Calculated properties

PbK2STe (space group P21/m), shear strain of +2.4% between the [100] and [010] directions by PBEsol => E_strained − E_unstrained 0.231 meV per atom, shear stress component 0.081 GPa
Al2ScSi2 (space group P-3m1) by AM05 => DOS near EF (about ±0.2 eV) 0.359 states/eV per atom
AuPtCa2N (space group P4/mmm) by HSE06 => min. optical phonon freq. at Γ (imag. as negative) 36.49 cm-1
SnHgSe (space group Cmme), under biaxial strain of -2% in the (001) plane by r2SCAN+rVV10 => first-shell Hg bond distance (max.) 3.554 angstrom, strain along the (001) plane normal 0.627 %